compound, space group, case, method, remark, result
a-Al₂O₃ (7.2 OH/nm²), -, "CF3C2H4SH adsorbed, slab cell with a surface area of 1.11 nm²", r2SCAN+rVV10, not checked against measurements; one patch of a glass that a learned potential made; the slab has a lower form, molecular adsorption energy (negative if bound) -0.99 eV
the gas-phase dissociative electron attachment e⁻ + GaH2(NEt2) → GaH2 + NEt2⁻, -, -, ωB97M-V//ωB97X-D3(BJ), not checked against measurements, 0 K thermochemical threshold energy 2.69 eV
α-cristobalite SiO₂(101) surface with 4.9 single silanol groups per nm², -, "surface O atom (bonded to Si, and to Hf of the adsorbate; 0.2 Å below the adsorbate-free surface's top heavy atom) beside the adsorbed product of the step O-Hf(C5H5)(NMe2)2* + H → O-Hf(C5H5)(NMe2)(NMeCH2)* + H2 (earlier: HfCp(NMe2)3 binds at O-H and loses NMe2 as HNMe2), at a coverage of 0.61/nm²", r2SCAN ΔSCF on r2SCAN+rVV10 geometries, "its lab check passed, but had no case like this; the product may have lower forms", BE(O 1s) relative to E_vac of the surface prior to adsorption (single-line experimental calibration) 536.54 eV; ΔBE(O 1s) vs. the substrate peak -1.43 eV; ΔBE_initial(O 1s) vs. substrate peak -0.66 eV; O 1s final-state shift vs. the substrate line -0.77 eV
amorphous In-Ga-Zn-O (In:Ga:Zn = 1:1:2), -, "Zn atom (neighbours O at 1.94, 1.97, 1.99 and 2.08 Å; nearest metal Ga at 2.77 Å; 3.69 Å from the defect) at an O vacancy (charge +1; the missing O was bonded to 2 In and 1 Ga; nearest metals Ga at 1.8 Å, In at 2.2 Å, In at 2.2 Å, Ga at 3.3 Å and Ga at 3.5 Å)", DFT (r2SCAN), a learned potential made the glass; it may ionize in a larger cell; this form is never the stable one in HSE06, s-orbital spin population in the atom's PAW sphere 0.005 electrons; p-orbital spin population in the atom's PAW sphere 0.001 electrons; l = 2 spin population in the atom's PAW augmentation sphere 0.001 electrons
NbN, P-6m2, H trapped at a vacancy of Nb, DFT (r2SCAN), not checked against measurements, common logarithm of the vacancy content per matrix atom that puts half of the H in H–vacancy complexes at 100 °C -10.2; common logarithm of the vacancy content per matrix atom that puts half of the H in H–vacancy complexes at 400 °C -6.0; common logarithm of the vacancy content per matrix atom that puts half of the H in H–vacancy complexes at 800 °C -4.0
bare Cu(111), -, "(cyclopentadienyl)tris(dimethylamido)hafnium adsorbed on a full inhibitor layer of 1-hexyne (bound by BuCCH → C6H9* + ½ H2; 6.1 per nm²), less one molecule per cell,, 1.48 nm² cell", optB88-vdW//r2SCAN+rVV10, not checked against measurements, molecular adsorption energy (negative if bound) -0.94 eV
rutile (TiO₂), -, "Ti-site Ga (Ga_Ti), charge +1, spin 1, about Cs symmetry, nucleus: Ga with 6 O at 1.93 to 2.02 Å, part of the defect, 2.02 Å from the atom with the most spin", r2SCAN on HSE06 geometries, the isotropic part lacks core polarization; in a test radical the isotropic part was over 25% off the all-electron value, Fermi contact term for ⁶⁹Ga -59.8 MHz; axial hyperfine coupling constant b of ⁶⁹Ga (with A∥ = a + 2b) -0.34 MHz
monoclinic HfO2, P21/c, "interstitial Ti, charge +3, spin 1/2, about C1 symmetry, nucleus: Hf with 7 O at 1.99 to 2.34 Å and 1 Ti at 2.57 Å, 2.57 Å from the atom with the most spin", hybrid DFT (HSE06), hardly checked against measurements for such a metal; the isotropic part lacks core polarization, smallest-magnitude principal value of the ¹⁷⁷Hf hyperfine tensor -1.20 MHz; ¹⁷⁷Hf principal hyperfine coupling constant (middle by magnitude) -2.93 MHz; largest-magnitude principal value of the ¹⁷⁷Hf hyperfine tensor 12.7 MHz
gas-phase dipolar dissociation e⁻ + MoO₂Cl₂(AsH₃) → MoO₂Cl₂⁻ + AsH₃⁺ + e⁻, -, -, B2GP-PLYP-D3(BJ)//ωB97X-D3(BJ), not checked against measurements, 0 K thermochemical threshold energy 7.49 eV
gas-phase reaction ZrEtCl3 → ZrCl3 + Et, -, -, a collision-limit estimate on CCSD(T)//PBE0-D3(BJ), not checked against measurements, "log10(k∞,max/s⁻¹) at 200 °C -11.5; log10(k∞,max/s⁻¹) at 300 °C -6.2; log10(k∞,max/s⁻¹) at 400 °C -2.5"
substitutional F at the O site in a-InGaZnO with In:Ga:Zn = 2:1:3, -, "O site, host d(O–In) = 2.15, 2.18, 2.22, 2.28 Å, EF = E_CBM, μ = ½E(F₂) and ½E(O₂)", DD-PBE0, a learned potential made the glass; not checked against measurements; one site in one model, energy required to form the defect in charge state +1 -1.08 eV
Si, -, "substitutional Zr dopant (Zr_Si), 1 x 10^20 uncharged defects per cm³, zirconium relaxed away from the ideal site", r2SCAN + T-matrix and Boltzmann transport, this method missed its lab check, lattice thermal conductivity κL at 200 K 88.1 W m⁻¹ K⁻¹; lattice thermal conductivity κL at 400 K 49.7 W m⁻¹ K⁻¹; lattice thermal conductivity κL at 600 K 36.2 W m⁻¹ K⁻¹
the reaction Al(C2H5)2Cl* → Al(C2H5)Cl* + C2H5* on Al-terminated RuAl(100), -, -, r2SCAN+rVV10//rev-vdW-DF2, the same calculation in rev-vdW-DF2 missed its lab check; the saddle has no imaginary mode on a rigid slab, "Ea from the adsorbed reactant 1.01 eV; apparent activation barrier, referenced to the gas-phase reactant -1.11 eV"
"aqueous conversion of [Cu(S2O3)(H2O)3] (square pyramidal, doublet, ligand bound by 1 S and 1 sulfuryl O) to [Cu(S2O3)(H2O)5] (octahedral, doublet, ligand bound by 1 S)", -, "balanced by liquid water; ligand, in any protonation state: thiosulfate", ωB97M-V/SMD//B3LYP-D4 with no outer waters, not checked against measurements, standard Gibbs energy change at 25 °C 20.7 kJ mol⁻¹
isolated neutral Ar–Sc atom pair, -, "lowest state identified, spin-unrestricted SCF", scalar-relativistic r2SCAN, -, expectation value of the total spin-squared operator S² at r = 3 Å 1.25; expectation value of the total spin-squared operator S² at r = 3.25 Å 1.24; expectation value of the total spin-squared operator S² at r = 3.5 Å 1.23
polar Pca2₁ phase of HfO₂ with 3.12 cat.% Si and 3.12 cat.% Ti, -, "stress-free, Hf₃₀SiTiO₆₄ SQS supercell, one configuration", DFT (PBEsol), -, "mean static dielectric constant at fixed strain 25.9; static k value along the long a-axis at fixed strain 21.4; εb at fixed strain (static) 29.7; εcc(0) at fixed strain, c being the polar axis 26.6"